First-principles data

amorphous InGaZnO4, O atom (bonded to 2 In and 1 Ga; 3.40 Å from the defect) at an O vacancy holding one H (charge +1; as H on metal; the missing O was bonded to 1 In, 1 Ga and 1 Zn; nearest metals Ga at 1.8 Å, Zn at 2.1 Å, In at 2.4 Å, Zn at 3.0 Å and Ga at 3.5 Å) by r2SCAN (remark: such values missed their lab check; a learned potential made the glass; includes a lasting rearrangement of the glass) => ¹⁷O quadrupolar coupling constant C_Q 6.70 MHz, EFG asymmetry parameter η 0.39
amorphous In-Zn oxide (In:Zn = 1:3), O atom (bonded to 2 In and 2 Zn; to 2 In and 1 Zn without the defect; 3.79 Å from the defect) at an O vacancy holding one H (charge -1; as H on metal; the missing O was bonded to 4 Zn; nearest metals Zn at 1.3 Å, Zn at 1.7 Å, Zn at 1.7 Å, Zn at 2.8 Å and In at 3.3 Å) by r2SCAN (remark: such values missed their lab check; a learned potential made the glass; it may ionize in a larger cell; metals trap two of the electrons, and in HSE06 such forms are almost never as stable as charge +1; includes a lasting rearrangement of the glass) => ¹⁷O quadrupolar coupling constant C_Q 3.57 MHz, EFG asymmetry parameter η 0.55
amorphous In-Ga-Zn oxide (In:Ga:Zn = 1:2:1), O atom (neighbours Ga at 1.82 Å (which has 4 O), Zn at 1.97 Å (4 O), In at 2.15 Å (6 O); 2.62 Å from the defect) at an O vacancy holding one H (charge -1; as H on metal; the missing O was bonded to 1 In, 1 Ga and 1 Zn; nearest metals In at 2.0 Å, Zn at 2.1 Å, Ga at 2.6 Å, Ga at 3.2 Å and Zn at 3.5 Å) by HSE06 on r2SCAN geometries (remark: such values missed their lab check; a learned potential made the glass; metals trap two of the electrons, and in HSE06 such forms are almost never as stable as charge +1; includes a lasting rearrangement of the glass; the sign means little, as η is near 1) => ¹⁷O quadrupolar coupling constant C_Q -3.90 MHz, EFG asymmetry parameter η 0.99
In-Ga-Zn oxide (amorphous, 4:2:3 metal atomic ratio), O atom (bonded to 3 In; 3.17 Å from the defect) at an O vacancy (charge 0; the missing O was bonded to 3 In; nearest metals In at 1.5 Å, In at 2.1 Å, In at 2.5 Å, Zn at 2.8 Å and Zn at 3.3 Å) by r2SCAN (remark: such values missed their lab check; a learned potential made the glass; the sign means little, as η is near 1) => ¹⁷O quadrupolar coupling constant C_Q 3.58 MHz, EFG asymmetry parameter η 0.97
In-Ga-Zn oxide (amorphous, 10:1:1 metal atomic ratio), O atom (bonded to 3 In and 1 Zn; 2.56 Å from the defect) at an O vacancy holding one H (charge -1; as H on metal; the missing O was bonded to 3 In; nearest metals In at 2.1 Å, In at 2.1 Å, In at 3.1 Å, In at 3.6 Å and Ga at 3.7 Å) by LAK on r2SCAN geometries (remark: such values missed their lab check; a learned potential made the glass; it may ionize in a larger cell; metals trap two of the electrons, and in HSE06 such forms are almost never as stable as charge +1; includes a lasting rearrangement of the glass) => ¹⁷O quadrupolar coupling constant C_Q -0.67 MHz
a-In-Zn-O (cation ratio In:Zn = 5:1), O atom (bonded to 4 In at 2.17 to 2.31 Å) (the higher in coupling of 2 such), undefected host, quenched structure no. 2 by HSE06 on r2SCAN geometries (remark: such values missed their lab check; a learned potential made the glass; the sign means little, as η is near 1) => ¹⁷O quadrupolar coupling constant C_Q 1.82 MHz
a-Ga-Zn-O (cation ratio Ga:Zn = 1:2), O atom (bonded to 2 Ga; 3.91 Å from the defect) at interstitial H (charge +1; as a hydroxyl; nearest metals Ga at 2.4 Å, Zn at 2.5 Å, Zn at 2.5 Å, Zn at 2.6 Å and Zn at 2.8 Å) by HSE06 on r2SCAN geometries (remark: such values missed their lab check; a learned potential made the glass; includes a lasting rearrangement of the glass; the sign means little, as η is near 1) => ¹⁷O quadrupolar coupling constant C_Q -4.73 MHz
amorphous Ga-Zn oxide (Ga:Zn = 2:1), O atom (bonded to 3 Zn; to 1 Ga and 3 Zn without the defect; 2.87 Å from the defect) at an O vacancy holding one H (charge -1; as H on metal; the missing O was bonded to 2 Ga and 2 Zn; nearest metals Ga at 1.1 Å, Ga at 1.7 Å, Zn at 2.5 Å, Ga at 3.2 Å and Zn at 3.4 Å) by r2SCAN (remark: such values missed their lab check; a learned potential made the glass; metals trap two of the electrons, and in HSE06 such forms are almost never as stable as charge +1; includes a lasting rearrangement of the glass) => ¹⁷O quadrupolar coupling constant C_Q 3.93 MHz, EFG asymmetry parameter η 0.09
amorphous In-Ga-Zn oxide (In:Ga:Zn = 2:2:1), O atom (bonded to 1 In, 1 Ga and 2 Zn at 1.91 to 2.29 Å), defect-free, quenched sample 4 by HSE06 on r2SCAN geometries (remark: such values missed their lab check; a learned potential made the glass) => ¹⁷O quadrupolar coupling constant C_Q -3.65 MHz
a-In-Ga-O (cation ratio In:Ga = 3:1), O atom (bonded to 1 In and 3 Ga; to 3 Ga without the defect; 4.00 Å from the defect) at interstitial H (charge -1; as H on metal; nearest metals In at 1.7 Å, Ga at 2.3 Å, In at 3.0 Å, Ga at 3.2 Å and Ga at 3.2 Å) by LAK on r2SCAN geometries (remark: such values missed their lab check; a learned potential made the glass; the structure isn't a minimum in HSE06; usually not the lowest form at this charge; includes a lasting rearrangement of the glass) => ¹⁷O quadrupolar coupling constant C_Q 1.77 MHz
In-Ga-Zn oxide (amorphous, 1:3:2 metal atomic ratio), O atom (bonded to 2 Ga and 1 Zn; 3.44 Å from the defect) at interstitial H (charge -1; as a hydroxyl; nearest metals Ga at 2.3 Å, Zn at 2.5 Å, Ga at 2.8 Å, Zn at 2.8 Å and Ga at 2.9 Å) by LAK on r2SCAN geometries (remark: such values missed their lab check; a learned potential made the glass; metals trap two of the electrons, and in HSE06 such forms are almost never as stable as charge +1) => ¹⁷O quadrupolar coupling constant C_Q 5.24 MHz
amorphous Ga2O3, O atom (bonded to 4 Ga; 2.51 Å from the defect) at an O vacancy holding one H (charge -1; as H on metal; the missing O was bonded to 3 Ga; nearest metals Ga at 1.7 Å, Ga at 1.9 Å, Ga at 2.3 Å, Ga at 3.4 Å and Ga at 3.6 Å) by HSE06 on r2SCAN geometries (remark: such values missed their lab check; a learned potential made the glass; metals trap two of the electrons, and in HSE06 such forms are almost never as stable as charge +1) => ¹⁷O quadrupolar coupling constant C_Q 5.05 MHz